non-crystalline SiO2 with 4.1 surface OH groups per square nanometer, H2O adsorbed on a full inhibitor layer of 1,2,4-triazole (bound by triazole + OH* → C2H2N3* + H2O; 3.4 per nm²), 1.45 nm² cell by optB88-vdW//r²SCAN+rVV10 (remark: r2SCAN+rVV10 missed its lab check on layers' densities and losses; one patch of a glass that a learned potential made; the slab has a lower form) -> energy change on adsorption of the intact molecule (negative if bound) -0.62 eV